Computed values

With DFT-r2SCAN, we obtain for an O vacancy near the interface of amorphous HfO2 on amorphous SiO2 (model 2) (1.8 Å into the amorphous HfO2 from interface 1, total charge 0, reaction: among the atoms of the O vacancy + H2, a step that breaks Hf-O, Hf-O, Hf-H, Hf-H, Hf-O and Hf-O and forms Hf-H, Hf-H, Hf-O and Hf-H) (remark: one path at one site in one model; a more direct path may be much lower; not checked against measurements) a transition-state energy relative to the isolated neutral site and gas-phase H₂ of -0.52 eV.